Calculated properties

We ran DFT-r2SCAN on LiCaAs (lithium calcium arsenide) [Pnma] (remark: without LO-TO splitting) and found that its highest optical phonon frequency at Γ is 387 cm⁻¹. When Cd₄OS₃ [Pmn2₁] (at 300 K) is calculated with DFT-r2SCAN, the upper cut-off frequency enclosing 50% of the integrated spectral thermal conductivity κ(ω) is 34 cm⁻¹ and the upper cut-off frequency enclosing 90% of the integrated spectral thermal conductivity κ(ω) is 89 cm⁻¹. We ran r2SCAN+U and HSE06 on Cu₈Fe₂O₅(PO₄)₄ [C2] (remark: signs depend on the cell's orientation) and found that its piezoelectric polarisation per unit strain, e34 is -0.06 C m⁻² and its piezoelectric polarisation per unit strain, e36 is 0.02 C m⁻². We ran DFT-r2SCAN on GaAlP₂ (gallium aluminum phosphide) [R3m] and found that its largest longitudinal piezoelectric stress constant is 0.08 C m⁻², its largest longitudinal piezoelectric charge coefficient is 0.6 pC/N, its maximum shear piezoelectric coefficient d is 1.0 pC/N, its magnitude of the hydrostatic piezoelectric coefficient dh is 0.0 pC/N, its largest longitudinal piezoelectric voltage constant is 6.4 mV m/N and its max. coupling kt² is 0.0 %. When RbScCr2O8 [C2/m] is calculated with DFT-r2SCAN, the closest Cr–O contact distance is 1.60 Å, the closest Sc–O contact distance is 2.08 Å and the closest Rb–O contact distance is 2.95 Å. When positive charge carriers (holes) in BeAl₂SiN₄ [I4̄2m] is calculated with HSE06+SOC, the S at carrier concentration 1e+18 cm⁻³ and T = 900 K is 859 μV K⁻¹, the S at carrier concentration 1e+19 cm⁻³ and T = 900 K is 660 μV K⁻¹, the S at carrier concentration 1e+20 cm⁻³ and T = 900 K is 462 μV K⁻¹ and the S at carrier concentration 1e+21 cm⁻³ and T = 900 K is 266 μV K⁻¹. We ran r2SCAN+SOC on conduction electrons in Sr₂MgH₆ (strontium magnesium hydride) [P3̄m1] and found that its S at carrier concentration 1e+18 cm⁻³ and T = 600 K is -642 μV K⁻¹, its S at carrier concentration 1e+19 cm⁻³ and T = 600 K is -444 μV K⁻¹, its S at carrier concentration 1e+20 cm⁻³ and T = 600 K is -252 μV K⁻¹ and its S at carrier concentration 1e+21 cm⁻³ and T = 600 K is -91 μV K⁻¹. We ran DFT-r2SCAN on HfGeO₄ [I4₁/a] and found that its orientationally averaged static dielectric constant ε(0) is 16.0, its mean polar optical phonon energy is 72 meV and its mean phonon energy is 51 meV.